At the GGA-PBEsol level, Hf₂N₂Se in P6₃/mmc, #194 (+1.5% biaxial strain in the (0001) plane) shows a lowest optical phonon at the zone centre (negative if imaginary) of 52.80 cm⁻¹.
According to r2SCAN meta-GGA, O₄Sc₃Y₅ in C2, #5 has a density of 4.813 g/cm³, a mean distance to the nearest neighbour of 2.290 Å, a lattice constant a of 6.540 Å, a lattice constant b of 10.39 Å, a lattice constant c of 6.539 Å and a β of the conventional cell of 91.80 °.
According to r²SCAN+rVV10, CsO₃RbSn₂ in R3̄m, #166 has a mean electron mass of 0.30 electron masses.
According to HSE06 hybrid DFT, LiNbO₂ in P6₃/mmc, #194 (+0.8% biaxial strain in the (11-20) plane) has a calculated band gap of 2.33 eV.
According to DFT-LDA, KSTl in P2₁/m, #11 has a calculated smallest direct gap of 1.570 eV.
According to GGA-PBEsol, LuMn₂Sb₂ in P3̄m1, #164 has a lowest optical phonon at the zone centre (negative if imaginary) of 80.25 cm⁻¹.
According to r²SCAN+D3(BJ)-ATM, CsLuO₈S₂ in P3̄m1, #164 has a static permittivity of 5.9.
At the PET-MAD-S 1.6 (machine-learned potential) level, CuInSTe in I2₁2₁2₁, #24 shows a bulk modulus of 57 GPa.